Calculated properties

At the r2SCAN level, the (100) surface plane of NbCo5 intermetallic in Cmmm, No. 65 (slab thickness = 7.1 Å) shows a nearest-neighbor distance averaged over all atoms of 2.449 Å, a vertical distance between the film's topmost and bottommost nuclei of 5.622 Å and a smallest interatomic separation of 2.383 Å.
According to PBEsol, silicon at the tin position (Si_Sn) (site 3 of 3) in ordered Sn0.1875Ge0.8125 in Cm, No. 8 (1/6 substitution) has a calculated E_LUMO − E_HOMO of 0.000 eV.
According to r2SCAN, Ir4P4ScTa2Y in Pm, No. 6 has a ΔH_f of -0.9 eV atom⁻¹.
According to r²SCAN+rVV10, a sheet of P2WO8 in P-3m1 (1 layer) has a ΔH_f of -2.1 eV atom⁻¹.
According to HSE06, tin at the vanadium position (Sn_V) in TiVMo6 intermetallic in P4/mmm, No. 123 (1/4 substitution) has a ΔE_sub of 1.5 eV.
According to HSE06, a neutral Ti vacancy in Ti2TaMo2 in R-3m (35-atom cell, from the pure elements) (remark: doubtful: it includes the strain energy of another functional's geometry) has a ΔE_f of 3.5 eV.
According to HSE06, WFePt2 intermetallic in P4/mmm, No. 123 has a magnetization M of 0.9 μB per atom.
At the SevenNet-0 (machine-learned potential) level, a neutral native potassium interstitial (K_i) in Cl2F2KTi in P4/mmm, No. 123 (pure-element reservoirs, 24-atom supercell) shows a ΔE_f of -1.0 eV.